## near-interfacial V_O defect with one S atom added, a-HfO2 on a-InGaZnO4, in the amorphous HfO2, 0.0 Å away from interface 1
r²SCAN results
remark: one site in one model; includes a wider rearrangement of the stack; a lower structure may be missing; the defect moves or rebonds away from this site; not checked against measurements
passivation reaction energy (negative if exothermic) exchanging atoms with orthorhombic S8 (Fermi level at mid-gap of amorphous InGaZnO4): -2.23 eV
passivation reaction energy (negative if exothermic) from H2S, releasing H2 (Fermi level at mid-gap of amorphous InGaZnO4): -1.95 eV

## bare Ge(100) p(2×2) surface with tilted dimers, surface Ge atom (bonded to 3 Ge, and to Cl of the adsorbate; 0.5 Å below the adsorbate-free surface's top heavy atom) beside the adsorbed product of the step SiCl3* → SiCl2* + Cl* (earlier: Si2Cl6 dissociates at its bond to SiCl3; SiCl3 = trichlorosilyl), adsorption density 0.78 nm⁻²
r2SCAN+rVV10 results
remark: the product may have lower forms
shortest bond length Ge-Ge: 2.44 Å
longest bond length Ge-Ge: 2.51 Å
bond length Ge-Cl (to the adsorbate): 2.19 Å

## α-cristobalite SiO2(101) with 4.9 single silanols per nm², band of the Si-O stretch of OH bonded to Ga and Si (mixed with the Si-O stretch of OH bonded to Hf and Si; one mode per cell) at the reacting site after the step Ga-O-H* + HfCl4 → Ga-O-HfCl3* + HCl (earlier: GaMe3 binds at O-H and loses Me as CH4, then H2O replaces the grafted group's Me with OH, releasing CH4 (twice)), 1.6 nm² cell
rev-vdW-DF2 results
remark: such values missed their lab check in r2SCAN+rVV10; the product may have lower forms
harmonic wavenumber: 789 cm-1

## yttrium aluminum garnet (YAG), Ir on the Y site
DD-RSH-CAM results
remark: spin-orbit coupling matters here, and is left out; less sure for a partly filled d or f shell; the carriers may be the host's own; a charge may not be stable; the host's gap may be too wide
transition level above valence band (+3/+2): 1.08 eV
transition level below conduction band (+3/+2): 7.00 eV

## clean Si(100)-p(2×2) (buckled dimers) + 6.8 HBr/nm², recoil ejection of H from the surface, 4.032 eV primary knock-on atom H, 1.61 Å deeper than the outermost atom, 1 H–Si bond to the slab, directed along the normal toward vacuum, 1.18 nm² cell, 0 K, one simulation
r2SCAN molecular dynamics results
force pulling the H back (at 1.96 fs): 0.98 eV/Å
force pulling the H back (at 4.07 fs): 2.34 eV/Å
force pulling the H back (at 6.18 fs): 2.96 eV/Å
force pulling the H back (at 9.93 fs): 1.19 eV/Å
force pulling the H back (at 16.17 fs): 0.20 eV/Å
force pulling the H back (at 24.35 fs): -0.01 eV/Å

## α-alumina in R-3c, no. 167, Bi on the Al site, spin-1/2 center with charge +1 and roughly C3 symmetry
HSE06 results
net spin on all the Al atoms: -0.01 electrons
net spin on all the Bi atoms: 0.25 electrons
net spin on all the O atoms: 0.76 electrons

## Si2N2O in Cmc21, Al on Si's site next to N on O's site, in its lowest form at each charge
HSE06 results
remark: the pair may not be bound; the supercell may bias an open shell's anisotropy; not checked against measurements
lowest principal value of the elastic dipole (positive if it expands the crystal) (charge -1, Fermi level at the valence band top): 7.7 eV
middle principal value of the elastic dipole (positive if it expands the crystal) (charge -1, Fermi level at the valence band top): 9.9 eV
highest principal value of the elastic dipole (positive if it expands the crystal) (charge -1, Fermi level at the valence band top): 13.3 eV

## HfZrO4 in Pc, C on O's site next to a vacancy of O, polar orthorhombic phase, Hf and Zr in alternate (001) planes, charge -1, spin 1/2, on the O site with 1 Hf and 2 Zr at a mean 2.11 Å and the O site with 2 Hf and 2 Zr at a mean 2.19 Å, about C1 symmetry, nucleus: Hf with 6 O at 2.09 to 2.29 Å and 1 C at 2.15 Å, 6.35 Å from the atom with the most spin
r2SCAN on HSE06 geometries results
remark: this charge is never the stable one; the isotropic part lacks core polarization
isotropic ¹⁷⁷Hf hyperfine coupling a: 42.0 MHz
axial ¹⁷⁷Hf hyperfine coupling b (A∥ = a + 2b): 1.46 MHz

## amorphous In-Ga-Zn oxide (In:Ga:Zn = 10:1:1), O atom (neighbours In at 2.07 Å (which has 5 O), In at 2.08 Å (5 O), In at 2.17 Å (6 O); 2.62 Å from the defect) at an O vacancy (charge 0; the missing O was bonded to 3 In and 1 Zn; nearest metals In at 2.1 Å, In at 2.1 Å, Zn at 2.6 Å, In at 2.9 Å and Zn at 3.7 Å)
LAK on r2SCAN geometries results
remark: such values missed their lab check; a learned potential made the glass; the sign means little, as η is near 1
quadrupole coupling C_Q of ¹⁷O: -3.70 MHz
field-gradient asymmetry η: 0.87

## intermediate state in Ga-N bond cleavage by H3PO4(aq) in GaN modeled as the cluster GaF2(H2O)-NHGa(OH)2(H2O), 3 further explicit waters, etchant at 1 mol/L, a path on which the metal first binds the new group; at this point: with the bond whole and a new group other than water on the metal
ωB97M-V/SMD//B3LYP-D4 results
Ga-N Wiberg bond order (bond to the leaving group): 0.48
intrinsic atomic orbital charge on the central Ga: 1.33 e
intrinsic atomic orbital charge on the leaving N: -0.95 e

## monoclinic ZrO2 in P21/c, La on Zr's site next to La on Zr's site, charge -1, spin 1/2, about C1 symmetry, nucleus: La with 7 O at 2.25 to 2.44 Å, part of the defect, 4.38 Å from the atom with the most spin
r2SCAN on HSE06 geometries results
remark: this charge is never the stable one; the isotropic part lacks core polarization
isotropic ¹³⁹La hyperfine coupling a: 12.8 MHz
axial ¹³⁹La hyperfine coupling b (A∥ = a + 2b): 4.75 MHz

## H3PO4(aq) cleavage of Si-O in Si(C6H5)(OH)2-OSiH3, a model cluster for a low-k film or a monolayer of silane, associative attack at 1 molar etchant, with 3 more water molecules included explicitly
ωB97M-V/SMD//B3LYP-D4 results
remark: this method missed its lab check; the change with temperature is unreliable
Gibbs energy barrier at 80 °C (largest rise from the reactants or any minimum reached first): 77.9 kJ/mol
log10 of the Eyring rate per bond in s⁻¹ (80 °C, 1 mol/L of etchant): 1.3
Gibbs energy barrier at 160 °C (largest rise from the reactants or any minimum reached first): 95.2 kJ/mol
log10 of the Eyring rate per bond in s⁻¹ (160 °C, 1 mol/L of etchant): 1.5

## nitrogen-vacancy–fluorine complex near the interface of Al2O3-capped GaN(0001), 4.1 Å deep in GaN, interface 1, Ga-face (0001) GaN/Al2O3
HSE06 results
remark: one site in one model; this method missed its lab check
transition level above valence band of GaN (+2/0): 2.58 eV

## amorphous In-Ga-Zn-O (In:Ga:Zn = 1:1:2), Ga atom (bonded to 4 O; 2.69 Å from the defect) at interstitial H (charge -1; as a hydroxyl; nearest metals Zn at 2.5 Å, Ga at 2.5 Å, Zn at 2.6 Å, Ga at 2.7 Å and Zn at 2.8 Å)
r²SCAN results
remark: such values missed their lab check; a learned potential made the glass; metals trap two of the electrons, and in HSE06 such forms are almost never as stable as charge +1; includes a lasting rearrangement of the glass
quadrupole coupling C_Q of ⁷¹Ga: 22.1 MHz
field-gradient asymmetry η: 0.70

## aqueous Si–Si bond cleavage in Si(SiH3)2F-SiH3 (a cluster model of silicon) by H2O with the assistance of H3PO4, associative attack at 1 molar etchant, with 3 more water molecules included explicitly
r2SCAN-D4/SMD//B3LYP-D4 results
remark: this method missed its lab check; the change with temperature is unreliable
log10 of the Eyring rate per bond in s⁻¹ (80 °C, 1 mol/L of etchant): -4.7
log10 of the Eyring rate per bond in s⁻¹ (160 °C, 1 mol/L of etchant): -3.3

## the reaction ZrF4* + SiCl3* → ZrF3* + SiCl3F* on Si-terminated ZrSi2(021) (axes c < a < b)
rev-vdW-DF2 results
remark: this method missed its lab check; further bonds break past the saddle
activation barrier from the separately adsorbed reactants: 1.14 eV

## polar orthorhombic HfO2 (space group Pca2_1) with 6.25% of the cations replaced by Y and 3.12% by Mo, zero external stress, random alloy modelled by one Hf29Y2MoO64 SQS
LDA results
mean static permittivity (at fixed strain): 22.3
static permittivity along the long axis a (at fixed strain): 19.8
static permittivity along b (at fixed strain): 24.8
static permittivity along the polar axis c (at fixed strain): 22.2

## the reaction CH3C(O)CHCCH2* → CH3C(O)CHCCH* + H* on Sc/Si-terminated ScSi(010) (axes c < a < b)
rev-vdW-DF2 results
remark: not checked against measurements
reaction energy (each species adsorbed separately): -0.01 eV

## reaction of HF2⁻ with SiF3-C6H5 in water that breaks the Si-C bond (cluster model of an as-made or post-plasma low-k film), associative attack at 1 molar etchant, with 3 more water molecules included explicitly
ωB97M-V/SMD//B3LYP-D4 results
remark: this method missed its lab check
gas-phase electronic part of the Gibbs energy barrier at 25 °C: 178.4 kJ/mol
continuum solvation part of the Gibbs energy barrier at 25 °C: -87.9 kJ/mol
zero-point part of the Gibbs energy barrier at 25 °C: -9.4 kJ/mol
thermal enthalpy part of the Gibbs energy barrier at 25 °C: -2.3 kJ/mol
entropic (-TΔS) part of the Gibbs energy barrier at 25 °C: 6.7 kJ/mol

## Al(C2H5)F_ads → Al(C2H5)_ads + F_ads on aluminum-terminated NiAl(100)
rev-vdW-DF2 results
remark: this method puts whole depositions too far uphill
reaction energy (each species adsorbed separately): -0.38 eV

## dissociation of adsorbed Ti(CH3)Cl3 into Ti(CH2)Cl3* and H* on Al-terminated Al3Ti(110) bearing 7.1 CH3 per nm², surface cell area 1.4 nm²
harmonic transition-state theory on r2SCAN+rVV10//rev-vdW-DF2 results
remark: the same calculation in rev-vdW-DF2 missed its lab check on clean surfaces' barriers; an adsorbed state may be short-lived; the layer has a lower arrangement that the search missed; the layer rearranges into a higher form than its reference, and a lower one may exist; the search may have missed a lower arrangement of the layer; the layer is metastable; a lower path may have been missed; may be too fast, as any rise to the separated fragments isn't counted
log10 of the forward rate constant in s⁻¹ (200 °C): -7.3
log10 of the forward rate constant in s⁻¹ (300 °C): -4.0
log10 of the forward rate constant in s⁻¹ (400 °C): -1.6

## GaAs (gallium arsenide) in F-43m, no. 216, substitutional Cu on the Ga site at the As core of the Lomer edge dislocation, Burgers vector 1/2⟨110⟩, line along ⟨110⟩, glide plane (001), core structure: 5/7 ring, one defect per 16.0 Å of line
dielectric-dependent r2SCAN hybrid on r2SCAN geometries results
remark: the same calculation in r2SCAN missed its lab check in Si; includes the potential of a charged line, which depends on the cell; the crystal between the cell's cores is strongly sheared
binding energy to the dislocation (positive if they attract, charge -2): 1.33 eV

## clean AlAs(001)-c(4×4)β, reaction Al(CH3)3(g) → Al(CH3)2* + CH3* (dissociative adsorption) at the two atoms of one dimer (bare As and bare As), central dimer of the block, 1.28 nm² supercell
r2SCAN+rVV10 results
zero-point correction to the activation barrier (from the adsorbed state): 0.02 eV
zero-point correction to the transition-state energy (relative to the separated reactants): 0.04 eV
zero-point correction to the adsorption energy before reaction: 0.02 eV
zero-point correction to the reaction energy (from the separated reactants to the product): 0.07 eV

## single-atom Fe on H-saturated diamond(111) (one H per top-layer C)
transition-state theory on r2SCAN+rVV10 results
remark: this method missed its lab check on barriers; the search for paths was incomplete; the prefactor is assumed, and may be tenfold off; only a scale, as the barrier is under 3 kT
rate per path of hopping in the easiest direction (25 °C): 4.9e+12 s⁻¹
rate per path of hopping in the easiest direction (100 °C): 6.5e+12 s⁻¹
rate per path of hopping in the easiest direction (250 °C): 9.5e+12 s⁻¹
rate per path of hopping in the easiest direction (400 °C): 1.3e+13 s⁻¹